Calculated properties

TiCoSi (P4/nmm), neutral Co on the Si site (Co_Si), calculated in a cell of 24 atoms / DFT-PBEsol / N(E) within ~0.4 eV of EF 0.844 states/eV per atom
MgSn3 (I4/mmm), Ga substituting for Sn (site 2 of 2), 1 in 24 / DFT-HSE06 / N(E) within ~0.4 eV of EF 0.438 states/eV per atom
TiRu₃P₂ (Pmc2₁) / rMS-RPBEl / N(E) within ~0.4 eV of EF 0.387 states/eV per atom
Sc₂C (P3̄m1), Ir-for-Sc substitution (Ir_Sc), 1/18 substitution / DFT-HSE06 / N(E) within ~0.4 eV of EF 0.355 states/eV per atom
Ge₃Si₅C₆ (P1), S-for-C substitution (S_C) (site 6 of 6), 1/12 substitution / DFT-r2SCAN / N(E) within ~0.4 eV of EF 0.133 states/eV per atom
A15 V₃Ir, Sn-for-Ir substitution (Sn_Ir), 1/8 substitution / r²SCAN+SOC / N(E) within ~0.4 eV of EF 0.815 states/eV per atom
Y₃GeTe₂ (P3̄m1) / r²SCAN+SOC / N(E) within ~0.4 eV of EF 0.323 states/eV per atom
Ta₃Cr (P4/mmm), neutral B interstitial (Bᵢ), calculated in a cell of 32 atoms / r²SCAN+rVV10 / N(E) within ~0.4 eV of EF 0.999 states/eV per atom
TaNb₂WP₄ (Pmm2), neutral vacant P site (Va_P) (next to 2 Nb and 4 W), calculated in a cell of 32 atoms / DFT-r2SCAN / N(E) within ~0.4 eV of EF 0.385 states/eV per atom
Ti3InS6 (P-3m1), As substituting for S (site 1 of 3), 1 in 18 / HSEsol / N(E) within ~0.4 eV of EF 0.245 states/eV per atom
MgMoRh2 (P4/mmm), neutral Rh vacancy, 32-atom cell / DFT-r2SCAN / N(E) within ~0.4 eV of EF 0.648 states/eV per atom
MgY₂ (P4/mmm), Ca-for-Y substitution (Ca_Y) (13-fold site), 1/16 substitution / optB88-vdW / N(E) within ~0.4 eV of EF 1.310 states/eV per atom
Y₃MoC₃ (Cmcm), neutral vacant Mo site (Va_Mo), calculated in a cell of 28 atoms / r²SCAN+SOC / N(E) within ~0.4 eV of EF 0.333 states/eV per atom
Li₂NiCuO₄ (P2/m) / DFT-PBEsol / N(E) within ~0.4 eV of EF 0.188 states/eV per atom
hcp Ag (P6₃/mmc), Li on a lattice site (Li_Ag), 2.78% Li doping / DFT (LDA) / N(E) within ~0.4 eV of EF 0.287 states/eV per atom
Rb2NaHgF6 (Fm-3m) / DFT (LDA) (remark: doubtful: the average over energy may be far from the value at the Fermi level itself, and can even change the other way) / N(E) within ~0.4 eV of EF 0.495 states/eV per atom
Nb₅As₄ (I4/m), Sc-for-Nb substitution (Sc_Nb) (12-fold site), 1/15 substitution / DFT-r2SCAN / N(E) within ~0.4 eV of EF 0.505 states/eV per atom
Yb₃Pd₄ (R3̄), neutral Yb on the Pd site (Yb_Pd) (site 1 of 3), calculated in a cell of 28 atoms / BEEF-vdW / N(E) within ~0.4 eV of EF 0.358 states/eV per atom
Ti3Cu3O (Fd-3m), C substituting for O, 1 in 4 / DFT-r2SCAN / N(E) within ~0.4 eV of EF 0.837 states/eV per atom
Fe₃Co₃Ga₂ (Pmmm) / DFT-PBEsol / N(E) within ~0.4 eV of EF 0.776 states/eV per atom / spin polarization near EF -15.74 % / largest atomic spin magnetic moment 2.659 Bohr magnetons
Mg₄AlSn (P4/mmm), neutral vacant Al site (Va_Al), calculated in a cell of 24 atoms / mTASK / N(E) within ~0.4 eV of EF 0.233 states/eV per atom
GeSi₁₃C₂ (Cm), In-for-Si substitution (In_Si) (site 1 of 10), 1/26 substitution / DFT-r2SCAN / N(E) within ~0.4 eV of EF 0.120 states/eV per atom
MgAu₁₄Al (P4/mmm), Pt-for-Au substitution (Pt_Au) (site 4 of 5), 1/28 substitution / r²SCAN+SOC / N(E) within ~0.4 eV of EF 0.321 states/eV per atom
V₂Ru₃ (I4/mmm), neutral vacant Ru site (Va_Ru) (4-fold site), calculated in a cell of 25 atoms / optB88-vdW / N(E) within ~0.4 eV of EF 0.938 states/eV per atom